Computed values

1H-WSe2 monolayer, free-standing, with one top-side Se point vacancy and one Cr atom by HSE06+rVV10 on r2SCAN+rVV10 geometries (remark: the same calculation in r2SCAN+rVV10 missed its lab check) → −ΔE_ads at the most stable site, relative to the free atom 2.73 eV, energy at the top of the pass-through barrier, relative to the atom far from the sheet 1.04 eV, most favorable site energy, adatom on the perfect sheet as reference -1.97 eV, energy at the top of the pass-through path measured from the adatom state on the pristine monolayer 1.80 eV
single Pd atom on free-standing ML 1T-PtSe2 with a top-bottom Se vacancy pair at the shortest possible separation by HSE06+rVV10 on r2SCAN+rVV10 geometries (remark: the same calculation in r2SCAN+rVV10 missed its lab check) → −ΔE_ads at the most stable site, relative to the free atom 4.28 eV, energy at the top of the pass-through barrier, relative to the atom far from the sheet -2.29 eV, most favorable site energy, adatom on the perfect sheet as reference -2.08 eV, energy at the top of the pass-through path measured from the adatom state on the pristine monolayer -0.08 eV